According to vdW-DF-C09, rhombohedral cesium hexafluorobromate (CsBrF6) [#148] has a lowest optical phonon at the zone centre (negative if imaginary) of 79.05 cm⁻¹.
According to PET-OMat-S+D3(BJ) (machine-learned potential), trigonal indium gallium aluminum phosphide In3Ga2AlP6 [#156] has a bulk modulus of 72 GPa.